Calculated properties

Crystal & Space group & Functional & Remark & Heat of formation [eV per atom] & measured \\
\hline
magnesium aluminum oxide spinel & Fd-3m, no. 227 & PBE & - & -2.98 & formation enthalpy -2300.3 kJ/mol (spinel, 298 K) \\
orthorhombic Ni$_3$Sb & - & SCAN & doubtful: it includes the strain energy of another functional's geometry & -0.12 & formation enthalpy -75.3 kJ/mol (δ) \\
Mg$_5$Co$_9$As$_7$ & P-6, no. 174 & PBE & doubtful: it includes the strain energy of another functional's geometry & -0.22 & - \\
TaTiSi & P3$_2$12, no. 153 & r²SCAN & - & -0.41 & - \\